compound & symmetry & method & result \\
\hline
CaPtF6 & C2/m & r2SCAN meta-GGA & spin-orbit-corrected cohesive energy E_coh 4.16 eV/atom \\
NbNiRhCu & I-4m2 & r2SCAN meta-GGA & colour parameter L* 80; CIELAB a* -2; b* coordinate in CIELAB colour space 3; CIELAB chroma 4 \\